First-principles data

With r2SCAN, we obtain for SrPd3S4 (space group Pm-3n) a Pd 4d orbital occupancy per atom of 8.9, an occupied Pd 4d band center relative to the Fermi level of -2.40 eV, a S 3p orbital occupancy per atom of 4.7 and an occupied S 3p band center relative to the Fermi level of -2.93 eV.
With r2SCAN, we obtain for LuCrOS2 (space group C2/m) a depth of the opposite-spin VBM below the overall VBM of 0.04 eV and an energy separation between the spin-up and spin-down conduction band minima of 0.06 eV.